[HSE06 on r2SCAN geometries] amorphous In-Ga-Zn oxide (In:Ga:Zn = 1:4:1), Zn atom (neighbours O at 2.00, 2.01, 2.05, 2.07 and 2.30 Å; H at 1.75 Å; nearest metal Ga at 2.99 Å; 1.75 Å from the defect) at interstitial H (charge 0; as H on metal; nearest metals Zn at 1.7 Å, Ga at 2.1 Å, Ga at 2.6 Å, Ga at 2.7 Å and Ga at 3.1 Å) (remark: a learned potential made the glass; this form is never the stable one in HSE06): s-channel spin population in the atom's projector augmented-wave sphere = 0.001 electrons, p component of the local spin magnetization in the PAW sphere = 0.015 electrons, spin-up minus spin-down d occupation in the atom's PAW sphere = 0.060 electrons
[HSE06 on r2SCAN geometries] amorphous phase of InGaZnO4 (3 K/ps quench), O atom (neighbours Ga at 1.83 Å (which has 4 O), In at 2.20 Å (5 O), In at 2.26 Å (6 O), In at 2.42 Å (6 O); 3.34 Å from the defect) at an O vacancy (charge +1; the missing O was bonded to 2 In and 1 Ga; nearest metals In at 2.0 Å, Ga at 2.0 Å, In at 2.1 Å, Ga at 3.3 Å and Zn at 3.5 Å) (remark: a learned potential made the glass; it may ionize in a larger cell; this form is never the stable one in HSE06): s-channel spin population in the atom's projector augmented-wave sphere = 0.006 electrons, p component of the local spin magnetization in the PAW sphere = 0.043 electrons
[HSE06 on r2SCAN geometries] amorphous Ga-Zn oxide (Ga:Zn = 1:5), Ga atom (neighbours O at 1.80, 1.83 and 1.84 Å; nearest metal Zn at 2.88 Å; 1.89 Å from the defect) at an O vacancy (charge +1; the missing O was bonded to 2 Ga and 1 Zn; nearest metals Ga at 1.6 Å, Ga at 1.9 Å, Zn at 2.2 Å, Zn at 3.0 Å and Zn at 3.4 Å) (remark: a learned potential made the glass; the structure isn't a minimum in HSE06; this form is never the stable one in HSE06): s-channel spin population in the atom's projector augmented-wave sphere = 0.015 electrons, p component of the local spin magnetization in the PAW sphere = 0.041 electrons, spin-up minus spin-down d occupation in the atom's PAW sphere = 0.014 electrons
[HSE06 on r2SCAN geometries] amorphous In-Ga-Zn oxide (In:Ga:Zn = 1:3:2), Zn atom (neighbours O at 1.94, 1.97, 2.09 and 2.49 Å; nearest metal In at 2.92 Å; 2.02 Å from the defect) at an O vacancy (charge +1; the missing O was bonded to 1 In, 1 Ga and 1 Zn; nearest metals Ga at 1.7 Å, Zn at 2.0 Å, In at 2.5 Å, Ga at 3.1 Å and In at 3.5 Å) (remark: a learned potential made the glass; this form is never the stable one in HSE06): s-channel spin population in the atom's projector augmented-wave sphere = 0.024 electrons, p component of the local spin magnetization in the PAW sphere = 0.034 electrons, spin-up minus spin-down d occupation in the atom's PAW sphere = 0.010 electrons
[LAK on r2SCAN geometries] amorphous In-Ga-Zn-O (In:Ga:Zn = 3:1:1), In atom (neighbours O at 2.01, 2.04, 2.06 and 2.16 Å; nearest metal Ga at 3.13 Å; 2.31 Å from the defect) at an O vacancy (charge +1; the missing O was bonded to 2 In and 1 Ga; nearest metals In at 1.7 Å, Ga at 2.0 Å, In at 2.3 Å, In at 3.0 Å and In at 3.4 Å) (remark: a learned potential made the glass; it may ionize in a larger cell; this form is never the stable one in HSE06): s-channel spin population in the atom's projector augmented-wave sphere = 0.005 electrons, p component of the local spin magnetization in the PAW sphere = 0.003 electrons, spin-up minus spin-down d occupation in the atom's PAW sphere = 0.005 electrons
[LAK on r2SCAN geometries] amorphous In-Ga-Zn-O (In:Ga:Zn = 3:1:2), O atom (neighbours Ga at 1.84 Å (which has 4 O), Zn at 2.04 Å (5 O), In at 2.15 Å (6 O), In at 2.39 Å (5 O); 2.96 Å from the defect) at an O vacancy (charge +1; the missing O was bonded to 3 In; nearest metals In at 2.0 Å, In at 2.0 Å, In at 2.2 Å, Ga at 3.5 Å and Zn at 3.7 Å) (remark: a learned potential made the glass; this form is never the stable one in HSE06): s-channel spin population in the atom's projector augmented-wave sphere = 0.005 electrons, p component of the local spin magnetization in the PAW sphere = 0.043 electrons
[LAK on r2SCAN geometries] amorphous In-Zn-O with In:Zn = 1:1, In atom (neighbours O at 2.14, 2.17, 2.19, 2.19, 2.20 and 2.32 Å; nearest metal Zn at 3.10 Å; 4.38 Å from the defect) at interstitial H (charge 0; as H on metal; nearest metals Zn at 1.7 Å, Zn at 1.9 Å, Zn at 2.5 Å, Zn at 3.1 Å and Zn at 3.1 Å) (remark: a learned potential made the glass; the structure isn't a minimum in HSE06; this form is never the stable one in HSE06): s-channel spin population in the atom's projector augmented-wave sphere = -0.001 electrons, p component of the local spin magnetization in the PAW sphere = 0.000 electrons, spin-up minus spin-down d occupation in the atom's PAW sphere = 0.001 electrons
[r2SCAN] amorphous In-Zn oxide (In:Zn = 1:2), Zn atom (neighbours O at 1.96, 2.01 and 2.06 Å; nearest metal Zn at 2.63 Å; 1.77 Å from the defect) with the most spin in its sphere at an O vacancy (charge +1; the missing O was bonded to 3 Zn; nearest metals Zn at 1.7 Å, Zn at 1.8 Å, Zn at 2.1 Å, Zn at 2.9 Å and Zn at 3.2 Å) (remark: a learned potential made the glass; it may ionize in a larger cell; this form is never the stable one in HSE06): s-channel spin population in the atom's projector augmented-wave sphere = 0.063 electrons, p component of the local spin magnetization in the PAW sphere = 0.052 electrons, spin-up minus spin-down d occupation in the atom's PAW sphere = 0.008 electrons
[HSE06 on r2SCAN geometries] amorphous In-Ga-Zn-O (In:Ga:Zn = 5:1:3), Zn atom (neighbours O at 1.89, 1.90 and 1.91 Å; nearest metal In at 3.15 Å; 2.27 Å from the defect) at an O vacancy (charge +1; the missing O was bonded to 2 In, 1 Ga and 1 Zn; nearest metals In at 2.1 Å, Zn at 2.3 Å, In at 2.6 Å, In at 3.2 Å and Ga at 3.2 Å) (remark: a learned potential made the glass; it may ionize in a larger cell; this form is never the stable one in HSE06): s-channel spin population in the atom's projector augmented-wave sphere = 0.007 electrons, p component of the local spin magnetization in the PAW sphere = 0.011 electrons, spin-up minus spin-down d occupation in the atom's PAW sphere = 0.009 electrons
[HSE06 on r2SCAN geometries] amorphous In-Ga-Zn-O (In:Ga:Zn = 1:1:2), O atom (neighbours Zn at 1.98 Å (which has 4 O), In at 2.13 Å (4 O), In at 2.26 Å (6 O), In at 2.34 Å (5 O); 2.13 Å from the defect) at an O vacancy holding one H (charge 0; as H on metal; the missing O was bonded to 1 In, 1 Ga and 2 Zn; nearest metals Zn at 1.9 Å, Ga at 2.0 Å, In at 2.1 Å, Zn at 2.3 Å and Zn at 3.4 Å) (remark: a learned potential made the glass; it may ionize in a larger cell; this form is never the stable one in HSE06): s-channel spin population in the atom's projector augmented-wave sphere = 0.008 electrons, p component of the local spin magnetization in the PAW sphere = 0.062 electrons
[LAK on r2SCAN geometries] amorphous Ga-Zn-O with Ga:Zn = 2:1, Ga atom (neighbours O at 1.82, 1.83, 1.83 and 1.85 Å; nearest metal Zn at 3.03 Å; 4.66 Å from the defect) at an O vacancy holding one H (charge 0; as H on metal; the missing O was bonded to 3 Ga; nearest metals Ga at 1.7 Å, Ga at 1.7 Å, Ga at 2.0 Å, Ga at 3.3 Å and Zn at 3.4 Å) (remark: a learned potential made the glass; this form is never the stable one in HSE06): s-channel spin population in the atom's projector augmented-wave sphere = 0.002 electrons, p component of the local spin magnetization in the PAW sphere = 0.002 electrons, spin-up minus spin-down d occupation in the atom's PAW sphere = 0.001 electrons
[LAK on r2SCAN geometries] amorphous Ga-Zn-O with Ga:Zn = 1:2, O atom (neighbours Ga at 1.95 Å (which has 4 O), Ga at 1.96 Å (3 O), Zn at 1.97 Å (4 O), Zn at 2.15 Å (4 O); 1.69 Å from the defect) at an O vacancy holding one H (charge 0; as H on metal; the missing O was bonded to 3 Ga; nearest metals Ga at 1.7 Å, Ga at 1.9 Å, Ga at 2.1 Å, Zn at 2.6 Å and Zn at 3.4 Å) (remark: a learned potential made the glass; it may ionize in a larger cell; this form is never the stable one in HSE06): s-channel spin population in the atom's projector augmented-wave sphere = 0.008 electrons, p component of the local spin magnetization in the PAW sphere = 0.054 electrons